Computed values

Fe2O3 (R-3c); PBEsol+U; density of states within about 0.4 eV of the Fermi energy 0.009 states/eV per atom; max. atomic spin moment m_s 4.482 μ_B; vs observed: ordered moment = 4.9 μB (α, for Fe)
ordered In0.6Al0.4P0.8Sb0.2 (Cm), neutral missing indium atom (v_In) (site 3 of 3), 30-atom cell; r2SCAN meta-GGA; max. atomic spin moment m_s 0.487 μ_B